Computed values

Formula; Space group; Case; Method; Longitudinal modulus, as AMSET was given it [GPa]
orthorhombic LaO4Ta; -; -; strained cells' stresses (r²SCAN); 237
Pb3(AsO4)2; C2/c; -; strained cells' stresses (r²SCAN); 58
AgBaP; P63/mmc; -; strained cells' stresses (r²SCAN+rVV10); 109
Al2BiSe4; P4/nnc; -; strained cells' stresses (r²SCAN+rVV10); 54
Cu2MgSnTe4; I-42m; -; strained cells' stresses (r²SCAN); 74
ordered ZnTe0.8S0.2; Imm2; -; strained cells' stresses (r²SCAN+rVV10); 92
Na2O7TeU; Ama2; temperature: 900, carriers: electrons, doping: 19; r²SCAN; 150
orthorhombic As2BaZn2; -; -; strained cells' stresses (r²SCAN); 105